Computed values

Compound; Case; Method; Remark; Result
P42/nmc tetragonal ZrO₂ containing 6.25% titanium on the metal sites; lattice-matched to the polar phase's (001) plane under -2% biaxial strain, own minimum-energy orientation, cation disorder from a single Zr₃₀Ti₂O₆₄ SQS; r2SCAN; "not checked against measurements; the tetragonal cell is distorted, and is tetragonal only on average"; ε∞ (mean) 5.08
HMe-amd adsorbed on Sc/Si-terminated ScSi(010) (axes c < a < b); HMe-amd: N,N'-dimethylacetamidine; detailed balance with unit sticking on optB88-vdW//rev-vdW-DF2; "the same calculation in rev-vdW-DF2 missed its lab check on binding energies; the program warned about an electronic state"; "log10 k_des (s⁻¹) at 200 °C -0.5; log10 k_des (s⁻¹) at 300 °C 2.8; log10 k_des (s⁻¹) at 400 °C 5.1"
fluorinated wurtzite ZnO(10-10), with 11.9 F per nm²; "band of the antisymmetric Zn-F stretch of F bonded to two Zn (mixed with the antisymmetric Zn-O stretch of O bonded to four Zn; the lower in wavenumber of 2 such; 4 modes per cell), 1.3 nm² surface cell"; PBEsol; "not checked against measurements; less sure, as it couples to atoms that were held; rough, from few k-points"; sum of the two in-plane components of the infrared intensity per cell 110 km/mol
Al3Sc; open step along [11-2] on the (111) surface, L12 structure, unreconstructed, one layer high, from the vicinal (132) surface with terraces 5.8 Å wide, second lowest-energy edge termination in PBEsol at midway chemical potentials, whose least coordinated atom is Al with 6 neighbours, with 0.33 fewer Sc atoms per period than the crystal and its terraces would have; PBEsol; "rough, as it depends on the slab's thickness; such dipoles came out smaller than the few measured ones"; step-edge dipole p_step per unit cell along the step (positive if the work function drops) -0.033 D
clean rutile TiO₂(110) surface; etch step COF2(g) → COF (on 1 O) + F (on 1 Ti) (COF2 breaking its C-F bond), 1.15 nm² supercell; ωB97M-V//r²SCAN+rVV10; "not checked against measurements; sensitive to the slab's thickness"; "Ea from the adsorbed state 0.92 eV; transition-state energy vs. reactants at infinite separation 0.18 eV; reverse barrier 2.08 eV; overall energy barrier (largest energy rise from any state to any later state) 0.92 eV"
gas-phase reaction ZrI2 → ZrI + I; -; PBE0-D3(BJ); a ground state's spin is unsure; "Zr-L bond length in the reactant (L = leaving ligand, bound through I) 2.711 Å; Wiberg-Mayer bond order to the leaving group (total) 1.03; relaxed force constant of the cleaved bond, before cleavage 148 N/m; Bader fragment charge of the leaving ligand before dissociation -0.62 e; electronic bond dissociation energy without fragment relaxation 398 kJ/mol"
O-vacancy defect near the interface of an amorphous SiO₂ film on amorphous InGaZnO₄; 2.2 Å from interface 2 in a-InGaZnO₄, coordinated by 1 Ga and 2 Zn; r2SCAN; "one site in one model; shallow levels aren't counted; the defect moves or rebonds away from this site; a lower structure may be missing"; only stable charge state within the gap of amorphous InGaZnO₄ 2 e
amorphous InGaZnO₄ surface with OH at an areal density of 6.9 nm⁻²; "O atom (in HOZn; bonded to H and Zn, and to Zn of the surface) of the adsorbed product of the step O-ZnEt* + H2O → O-Zn(OH)* + C2H6 (earlier: ZnEt2 binds at O-H and loses Et as C2H6), surface coverage 0.86 nm⁻²"; HSE06 ΔSCF on r²SCAN+rVV10 geometries; "not checked against measurements; one small patch, and a learned potential made the glass; the surface is metastable, as it has a lower form; the product may have lower forms"; O 1s binding energy shift relative to O bonded to 2 H in gas-phase H₂O -3.20 eV